Computed values

Calculations on the (001) surface of NbZn2Ga (P4/mmm) with r2SCAN meta-GGA yield a surface energy per unit area of 1.79 J/m².